crystal & symmetry & method & density [g/cm³] & cohesive energy [eV/atom] & states at Fermi level [per eV per atom] \\
\hline
TlAgF3 & I4/mcm, No. 140 & r²SCAN & 7.44 & 3.12 & 0.23 \\